First-principles data

With optB88-vdW, we obtain for Al2ZrO5 (aluminum zirconium oxide) [No. 63] (+0.5% (001) biaxial strain) a calculated VBM–CBM gap of 4.79 eV.
Calculations on RhCu7 [Fm-3m] with HSE06 hybrid DFT yield a calculated VBM–CBM gap of 0.00 eV.
With HSE06 hybrid DFT, we obtain for zinc-blende GaSb [F-43m] (-3% biaxial strain in the (110) plane) a volume of 27.7 Å³ per atom.
With SevenNet-l3i5 (machine-learned potential), we obtain for BaGa2B2O7 [No. 155] a lowest zone-center optical phonon frequency (negative if imaginary) of -65.47 cm⁻¹.
Experimentally, ZrO2 (Fm-3m) has a band gap of 5.8 eV (cubic fluorite, indirect). Calculations on cubic ZrO2 [Fm-3m] with DFT-LDA yield a calculated VBM–CBM gap of 3.24 eV.
With PET-OMat-S (machine-learned potential), we obtain for sodium nickelate (NaNiO2) [No. 14] (shear strain of +4.5% between the [100] and [010] directions) a ΔE vs. the undeformed cell of 3.520 meV/atom and a σ_shear of 2.444 GPa.
Calculations on Cu2ZnIn2Se5 [Cm] with r2SCAN meta-GGA yield a volume of 24.2 Å³ per atom.
Calculations on Al3NAs2 [I-4m2] with GW (G₀W₀@r2SCAN) yield a calculated lowest direct bandgap of 1.167 eV.
With r2SCAN meta-GGA, we obtain for Zr3SSe5 [P3m1] (at 1 GPa) a calculated lowest direct bandgap of 1.158 eV.
Calculations on Mo2PtNi intermetallic [No. 47] with MACE-MPA-0 (machine-learned potential) (remark: without LO-TO splitting) yield a top zone-centre optical mode of 200 cm⁻¹.
Calculations on NaLiBe2Bi2 [P-3m1] with r2SCAN meta-GGA (remark: without LO-TO splitting) yield a top zone-centre optical mode of 431 cm⁻¹.
With DFT (PBEsol), we obtain for ordered Mg0.375Cd0.625S [No. 160] a lowest zone-center optical phonon frequency (negative if imaginary) of 21.74 cm⁻¹, an isotropic average of the lattice thermal conductivity tensor at room temperature of 8.727 W/(m K), a basal-plane (⊥ c) lattice thermal conductivity at room temperature of 10.03 W/(m K) and a Tr(κL)/3 at room temperature with zero isotopic mass variance of 9.003 W/(m K).
In experiments on AlPO4 (phase not stated), the optical gap is 8.1 eV. With OFR2, we obtain for aluminium phosphate (AlPO4) [No. 63] a calculated VBM–CBM gap of 5.20 eV.
Calculations on BaSrPb4Te6 [C2/m] with HSE06 hybrid DFT yield an average bond length from Sr to its 6 closest atoms of 3.328 Å and an average bond length from Ba to its 6 closest atoms of 3.425 Å.
Calculations on Y6MoO12 (yttrium molybdenum oxide) [No. 148] (-3% uniaxial strain parallel to [11-20]) with r2SCAN meta-GGA yield a c-axis lattice parameter of 9.388 Å, a theoretical density of 5.386 g/cc, a nearest-neighbor distance averaged over all atoms of 2.084 Å, a min. O–1NN distance of 1.911 Å, a maximum distance from O to its first-shell neighbors of 2.299 Å and a mean transverse normal strain of 0.992 %.
With r2SCAN meta-GGA, we obtain for Mg3Sc4Rh intermetallic [No. 123] an enthalpy of formation of -0.30 eV per atom.
Calculations on NaBeN [P63/mmc] with DFT-LDA yield a lowest zone-center optical phonon frequency (negative if imaginary) of 162.9 cm⁻¹.
With DFT-LDA, we obtain for Ir2Cu2Pd intermetallic [No. 166] (remark: without LO-TO splitting) a top zone-centre optical mode of 264 cm⁻¹.
With vdW-DF2, we obtain for lithium hexafluorotitanate (Li2TiF6) [No. 162] an enthalpy of formation of -3.55 eV per atom.
Calculations on BaLa2Se4 (barium lanthanum selenide) [No. 227] with DFT (PBEsol) yield an elastic constant C44 of 12.89 GPa and a Poisson's ratio (Hill) of 0.439.
With r2SCAN+D3(BJ), we obtain for LaFBr2 [No. 194] ([11-20] axis strained by +1.5%, remaining dimensions unchanged) a ΔE vs. the undeformed cell of 1.708 meV/atom and a stress along the uniaxial loading direction (positive for tension) of 1.326 GPa.
Calculations on ordered Sn0.5Ge0.3Si0.2 [No. 160] with SevenNet-0 (machine-learned potential) yield an enthalpy of formation of 0.11 eV per atom.
With PET-OMat-S (machine-learned potential), we obtain for InAl5P6 (indium aluminum phosphide) [No. 146] (using the InGa5P6 cell parameters) a lowest zone-center optical phonon frequency (negative if imaginary) of 83.97 cm⁻¹.
Calculations on SrIr2Si2 (strontium iridium silicide) [No. 139] with r2SCAN meta-GGA yield a ρ(300 K) of 15.2 micro-ohm cm.
Calculations on MoAs2 [C2/m] (at 5 GPa) with PET-OMAD-S (machine-learned potential) (remark: without LO-TO splitting) yield a top zone-centre optical mode of 316 cm⁻¹.
With DFT (PBEsol), we obtain for Au2AgZn intermetallic [No. 123] (at a pressure of 4 GPa) a density of states N(E) averaged over approximately EF ± 0.2 eV of 0.267 states/eV per atom and a mean magnitude of the group velocity on the Fermi surface of 11.90 10⁵ m/s.
With r2SCAN meta-GGA, we obtain for K4Na2PBi [P-6m2] a lowest zone-center optical phonon frequency (negative if imaginary) of 48.04 cm⁻¹.
With r2SCAN meta-GGA, we obtain for Hf2PdGa intermetallic [No. 225] an enthalpy of formation of -0.46 eV per atom.
With vdW-DF2, we obtain for PdNi2Ge4 (palladium nickel germanide) [No. 166] (remark: doubtful: it includes the strain energy of another functional's geometry) an enthalpy of formation of 0.09 eV per atom.
With DFT (PBEsol), we obtain for ordered HgSe0.75Te0.25 [No. 160] (+1.2% (11-20) biaxial strain) a volume of 30.6 Å³ per atom.
With r2SCAN meta-GGA, we obtain for YV2Ga2 [I4/mmm] (at 10 GPa) a volume strain εV of -7.223 %.
With HSE06+BSE, we obtain for MgLaLuSiO6 [No. 146] (remark: doubtful) a binding energy E_bind of the lowest momentum-direct exciton of 0.902 eV, a lowest dipole-allowed exciton energy of 6.053 eV and a RI at 589 nm (incl. excitons) of 2.064.